Task: estimate the r2SCAN meta-GGA result for Y₄Ge in P2₁/c.
Answer: magnetic moment 0.39 μB per atom

Q: What does r²SCAN+U give for Au5VO4 in P-1?
A: The crystallographic density D_x is 11.55 g/cm^3, the ΔE vs. competing phases is 44 meV/atom and the electronic density of states at the Fermi level N(E_F) is 0.12 per eV per atom.